Simulation summary

## Cr5C2Se in P-1
r2SCAN results
calculated E_gap: 0.00 eV